Task: estimate the DFT-PBEsol result for the BCC Mo(110)/FCC Cu(111) contact with 7.8 × 10¹⁴ atoms/cm² of interfacial chlorine (bottom-up sequence, lattice matching 11:14 (surface cells), largest strain 1.7%, in-plane rotation of close-packed rows 4° per successive crystal) (remark: the same calculation in r2SCAN missed its lab check; an idealized interface).
Answer: work of separation (at the weakest cut) 1.25 J/m²

Q: What does DFT-PBEsol give for the band of the skeletal bend at N bonded to two C and Hf (mixed with the skeletal bend at Hf bonded to four N and Si; one mode per cell) at the reacting site after the step Hf(NEtMe)4 → Hf(NEtMe)3* + NEtMe* on bare (0001) surface of β-Si<sub>3</sub>N<sub>4</sub> (simulation cell of 1.5 nm²) (remark: not checked against measurements; the product may have lower forms)?
A: The infrared intensity (per cell, field normal to the surface) is 0.1 km/mol.

Task: estimate the r²SCAN with half a core hole result for an O atom (neighbours Ga at 1.96 Å (which has 5 O), Zn at 1.96 Å (4 O), Ga at 2.02 Å (5 O), Zn at 2.09 Å (5 O)) in a-InGaZnO<sub>4</sub> (defect-free quenched configuration #6, spectral broadening 1 eV, measured ZnO peak used as the energy calibration standard) (remark: not checked against measurements; a learned potential made the glass).
Answer: peak cross-section of the O K-edge absorption (1st of 3 peaks) 1.23 Mb, peak cross-section of the O K-edge absorption (2nd of 3 peaks) 1.02 Mb and peak cross-section of the O K-edge absorption (3rd of 3 peaks) 0.44 Mb

Task: estimate the rev-vdW-DF2//r²SCAN+rVV10 result for the reaction Mo(NtBu)2(NMe2)2 → Mo(NtBu)2(NMe2)* + NMe2* (Mo(NtBu)2(NMe2)2 = bis(tert-butylimido)bis(dimethylamido)molybdenum) on clean Pt(111) surface (supercell area of 1.07 nm²) (remark: not checked against measurements; its electronic state is in doubt).
Answer: reaction energy (from the separated reactants to the adsorbed products, with the surface annealed) -3.13 eV

Q: What does DFT (LDA) give for wurtzite AlN with Sc on 8.33% of the cation sites ((0001) film at 0% biaxial strain, one quasi-random Al44Sc4N48 cell) (remark: not checked against measurements)?
A: The lattice constant a is 3.125 Å and the lattice constant c is 4.951 Å.

Q: What does HSE06 on r²SCAN geometries give for a Ga atom (bonded to 4 O; 2.48 Å from the defect) at interstitial H (charge +1; as a hydroxyl; nearest metals Ga at 2.5 Å, Zn at 2.6 Å, Ga at 2.8 Å, Ga at 3.4 Å and Zn at 3.5 Å) in amorphous ternary oxide containing gallium and zinc in a mole ratio of 5 to 1 (remark: such values missed their lab check; a learned potential made the glass; includes a lasting rearrangement of the glass)?
A: The quadrupole coupling C_Q of ⁷¹Ga is -17.2 MHz.

Q: What does DFT (r2SCAN) give for a N-on-B antisite in c-BN (net charge +2 e) (remark: such values missed their lab check)?
A: The initial-state N 1s binding-energy shift from the perfect crystal (one atom 0.0 Å from the defect's centre) is 9.20 eV and the initial-state N 1s binding-energy shift from the perfect crystal (mean over 4 atoms 1.5 Å from the defect's centre) is 3.89 eV.

Q: What does HSE06 ΔSCF give for an O atom (bonded to 3 Al at 1.74 to 1.85 Å; 2.4 Å from the defect's centre; 3.0 Å into the amorphous Al2O3 from the interface) at an O vacancy (charge 0; 1.9 Å into the amorphous Al2O3 from the interface) in a stack of amorphous HfO<sub>2</sub> film on amorphous Al<sub>2</sub>O<sub>3</sub> (remark: atoms' shifts narrowly missed their lab check; one small model of the interface)?
A: The core-level O 1s binding-energy shift (relative to the same atom without the defect) is 0.26 eV.

Task: estimate the DFT (r2SCAN) result for a Zn atom (bonded to 5 O; 3.88 Å from the defect) at an O vacancy (charge +2; the missing O was bonded to 1 In, 1 Ga and 2 Zn; nearest metals Zn at 2.3 Å, Zn at 2.3 Å, Ga at 2.9 Å, Ga at 3.2 Å and In at 3.7 Å) in a-InGaZnO (In:Ga:Zn = 4:2:3) (remark: such values missed their lab check; a learned potential made the glass; includes a lasting rearrangement of the glass).
Answer: quadrupole coupling C_Q of ⁶⁷Zn 7.1 MHz and field-gradient asymmetry η 0.87

Q: What does RPA@PBEsol//r²SCAN+rVV10 give for RuCp2 on bare Cu(111) (molecularly adsorbed at 1.14 per nm²) (remark: not checked against measurements)?
A: The adsorption energy (negative if bound) is -0.49 eV.

Q: What does RPBE//rev-vdW-DF2 give for CH<sub>3</sub>C(CH)CH on Mo(110) (remark: the same calculation in rev-vdW-DF2 missed its lab check)?
A: The formation energy (against CH4(g) and H2(g)) is 3.53 eV.

Task: estimate the RPBE at r²SCAN's lattice result for an Al substitutional next to a B substitutional in cubic diamond (C) (charge 0, C3v symmetry, local vibrational mode: the only one, 2-fold degenerate).
Answer: harmonic wavenumber 1369 cm-1

Q: What does optB88-vdW//rev-vdW-DF2 give for the reaction H2* → 2 H* on Al/Ni-terminated NiAl(110) precovered with 8.5 O per nm² (0.94 nm² cell) (remark: the same calculation in rev-vdW-DF2 missed its lab check on clean surfaces' barriers)?
A: The activation barrier from the adsorbed reactant is 0.55 eV, the reverse activation barrier from the separately adsorbed products is 0.34 eV, the energy of the transition state relative to the gas-phase reactant is 0.45 eV and the energy of the transition state less that on the clean surface, both relative to the gas is 0.17 eV.

Q: What does r²SCAN-D4/SMD//B3LYP-D4 give for the aqueous cleavage of the Si-O bond of Si(OH)3-OB(OH)3⁻ (a cluster model of borosilicate glass) by water (helped by H3PO4) (3 added explicit waters, c(etchant) = 1 mol/L, along the associative path) (remark: this method missed its lab check)?
A: The Gibbs energy of the reactant complex relative to the separated reactants (25 °C) is -31.6 kJ/mol, the Gibbs energy of the first transition state relative to the separated reactants (Si-O forms and H transfer, 25 °C) is 36.5 kJ/mol, the Gibbs energy of the first intermediate relative to the separated reactants (adduct, 25 °C) is 35.7 kJ/mol, the Gibbs energy of the second transition state relative to the separated reactants (2 H transfers, 25 °C) is 40.9 kJ/mol, the Gibbs energy of the second intermediate relative to the separated reactants (adduct, 25 °C) is 29.4 kJ/mol and the Gibbs energy of the third transition state relative to the separated reactants (Si-O breaks, 25 °C) is 32.1 kJ/mol.

Q: What does optB88-vdW//rev-vdW-DF2 give for the reaction Ru(CH2CHCHCH2)(PhEt)(g) + 5 H2(g) → Ru(s) + PhEt(g) + 4 CH4(g) (PhEt: ethylbenzene) (remark: this method missed its lab check, putting depositions too far uphill)?
A: The electronic reaction energy is -5.61 eV, the reaction free energy with each gas at 1 bar (200 °C) is -4.68 eV, the reaction free energy with each gas at 1 bar (300 °C) is -4.64 eV and the reaction free energy with each gas at 1 bar (400 °C) is -4.58 eV.

Task: estimate the harmonic transition-state theory on rev-vdW-DF2 result for the reaction CNH* → CN* + H* on Mo/N-terminated β-Mo2N(001) (remark: this method missed its lab check on barriers).
Answer: log10 of the backward rate constant in s⁻¹ (300 °C, per site at unit coverages) 3.1

Task: estimate the r²SCAN+rVV10 result for one HF molecule in Si<sub>36</sub>F<sub>8</sub>O<sub>68</sub> model of FSG (SiOF) containing 7 atom % F (guest at the saddle point, in the migration bottleneck of one glass model, centred 2.65 Å from the nearest atom before gas insertion, tightest contact H to O 2.19 Å) (remark: the glass is a bond-switching model; the gas only turns or shifts at the saddle).
Answer: Bader charge of the molecule -0.03 e, bond length in the molecule 0.937 Å, largest displacement of an atom of the glass 0.15 Å and strain energy of the glass 0.07 eV

Task: estimate the DFT (r2SCAN) result for a vacancy on the O sublattice next to the H interstitial in baddeleyite (ZrO<sub>2</sub>) (charge 0, at a 3-fold site of O, C1 symmetry, local vibrational mode: the 2nd highest of 2) (remark: the H fills the vacancy).
Answer: harmonic wavenumber 1103 cm-1

Q: What does LAK on r²SCAN geometries give for a Ga atom (bonded to 5 O at 1.86 to 2.07 Å) in a-InGaZnO (In:Ga:Zn = 1:3:2) (no defects, quench #5) (remark: such values missed their lab check; a learned potential made the glass)?
A: The quadrupole coupling C_Q of ⁷¹Ga is 12.5 MHz.

Task: estimate the PBEsol ΔSCF on r²SCAN geometries result for S substituting for O next to the H interstitial in beta-Ga<sub>2</sub>O<sub>3</sub> (charge +1, on the O site with 3 Ga at 1.84 to 1.94 Å, atom: Ga with 3 O at 1.81 to 1.86 Å and 1 S at 2.19 Å, 2.2 Å from the defect) (remark: such values missed their lab check, which had only other elements).
Answer: core-level Ga 2p binding-energy shift (relative to the same site in the perfect crystal) 0.41 eV and core-level Ga 2p binding-energy shift (relative to the mean over Ga's sites in the perfect crystal) 0.48 eV

Q: What does DFT-PBEsol give for a 6-atom Rh cluster on TiN(111), with a full layer of O in the places of the next N, and H on one O in three (lowest-energy structure found, unreacted with the surface) (remark: the same calculation in r2SCAN+rVV10 missed its lab check; a larger cell may hold a lower, longer shape; rests on an intact structure that is metastable against reacting with the surface; the program warned about an electronic state; an idealized termination)?
A: The binding energy per atom against isolated adatoms (positive if bound) is 1.61 eV, the energy to detach one atom as an isolated adatom is 2.42 eV, the energy per atom relative to the bulk metal is 2.55 eV, the binding energy per atom against free atoms (positive if bound) is 4.12 eV, the energy to split into adsorbed clusters of 4 and 2 atoms is 4.03 eV and the energy to split into adsorbed clusters of 3 and 3 atoms is 4.76 eV.

Q: What does LAK give for LuPtAl [Pnma] (r2SCAN structure, axes b < a < c)?
A: The ballistic conductance per area (across the (111) plane) is 0.437 ×10¹⁵ S/m².

Q: What does r²SCAN + a Boltzmann size-effect model give for half-Heusler NiZnSb ((110)-oriented single crystal, current direction [1-10], completely diffuse boundary scattering at the surfaces) (remark: not checked against measurements; its bulk resistivity comes from a calculation that missed its lab check)?
A: The thin-film resistivity at 295 K (5 nm thick) is 15.0 μΩ cm, the thin-film resistivity at 295 K (10 nm thick) is 11.8 μΩ cm and the thin-film resistivity at 295 K (20 nm thick) is 9.79 μΩ cm.

Task: estimate the optB88-vdW//rev-vdW-DF2 result for the reaction CoH(tmeda)Cl* → Co(tmeda)Cl* + H* on Al/Co-terminated CoAl(110) (tmeda: tetramethylethylenediamine) (remark: the same calculation in rev-vdW-DF2 missed its lab check; the program warned about an electronic state).
Answer: activation barrier from the adsorbed reactant 0.27 eV

Q: What does DFT (r2SCAN) give for the N interstitial next to the N interstitial in m-HfO<sub>2</sub> (charge -1, Ci symmetry, local vibrational mode: the only one, mainly a stretch of N-N) (remark: its lab check passed, but had no case like this)?
A: The isotope shift of the harmonic wavenumber (¹⁵N in place of ¹⁴N at both of the defect's N) is -68.7 cm-1.

Task: estimate the r²SCAN+rVV10 result for a shorted capacitor of wurtzite Al0.67Sc0.33N (0001) between Si-ended CoSi2(111) electrodes (8 cation planes thick, ordered alloy with zigzag chains of the rarer cation, fluorite-type CoSi2 strained to fit the film, abrupt single-domain model, at the interface that the polarization points away from) (remark: not checked against measurements; an electrode reconstructed).
Answer: areal density of contacts from the film's N to the electrode's Si 8.4 per nm², shortest length of contacts from the film's N to the electrode's Si 1.79 Å, mean length of contacts from the film's N to the electrode's Si 1.85 Å, areal density of contacts from the film's N to the electrode's Co 2.4 per nm², shortest length of contacts from the film's N to the electrode's Co 2.11 Å and mean length of contacts from the film's N to the electrode's Co 2.13 Å

Q: What does a mean-field microkinetic model on rev-vdW-DF2 (worse than guessing on published processes) give for thermally activated (plasma-free) ALD of WSi<sub>2</sub> on tetragonal WSi<sub>2</sub>(112) with Si termination, half-cycles in the order WCl<sub>5</sub>, Si<sub>3</sub>H<sub>8</sub> (doses: 10 Pa for 2 s then 100 Pa for 10 s, with 5 s purges) (remark: this model missed its lab check; some by-products' volatility is assumed; saturation is unsure, as dense layers rebuild the surface; rests on which adsorbates are assumed to crowd each other; the precursor may go on decomposing, so the real window may end far lower; the film may be impure; by-products leave only because the model's crowding weakens their binding; a dose's limit may be the assumed depth at some temperatures)?
A: The lowest temperature of the ALD window (scanned from 50 to 400 °C) is 275 °C and the highest temperature of the ALD window (scanned from 50 to 400 °C) is 400 °C.

Task: estimate the DFT-PBEsol result for tetragonal (P42/nmc) HfO2 with Si on 6.25% of the cation sites, with the dopants filling adjacent cation planes in turn, normal to the polar phase's b axis (stress-free, Hf30Si2O64 cell) (remark: not checked against measurements).
Answer: mean optical permittivity 5.09

Q: What does r²SCAN ΔSCF give for F substituting for O next to P substituting for Si in alpha-quartz SiO<sub>2</sub> [P3<sub>2</sub>21] (charge -2, atom: Si with 3 O at 1.67 to 1.72 Å, 1 F at 1.71 Å and 1 P at 2.44 Å, 1.2 Å from the defect) (remark: such values missed their lab check; the frozen core may make Si's shifts 10 to 20% too large)?
A: The core-level Si 2p binding-energy shift (relative to the perfect crystal) is -2.70 eV, the initial-state part of the Si 2p shift (relative to the perfect crystal) is -1.91 eV and the final-state (screening) part of the Si 2p shift (relative to the perfect crystal) is -0.79 eV.

Q: What does r²SCAN+rVV10 give for the clean RuAl(110) surface after uptake of 12.0 O atoms/nm² (cell area 1.00 nm²) (remark: a rebuilt layer, which a real surface needn't reach; r2SCAN+rVV10's magnetism here may be an artefact; this coverage is unstable against its neighbours, or a lower structure was missed)?
A: The mean Bader charge (added O bonded to 2 Al and 1 Ru) is -1.59 e, the mean O-Al bond length (added O bonded to 2 Al and 1 Ru) is 1.750 Å and the mean O-Ru bond length (added O bonded to 2 Al and 1 Ru) is 2.252 Å.

Task: estimate the RPBE//rev-vdW-DF2 result for PF* on Al/Ir-terminated IrAl(110) (remark: the same calculation in rev-vdW-DF2 missed its lab check; an adsorbate has partly split).
Answer: formation energy (against HF(g), PH3(g) and H2(g)) -1.42 eV

Task: estimate the HSE06 (relaxed in HSE06) result for interstitial F in a non-crystalline In-Ga-Zn mixed oxide (In:Ga:Zn = 5:1:6 by moles of metal) (averaged over sites, Fermi level at E<sub>C</sub>, chemical potential from ½F<sub>2</sub>) (remark: a learned potential made the glass; not checked against measurements).
Answer: formation energy (charge -1) -2.97 eV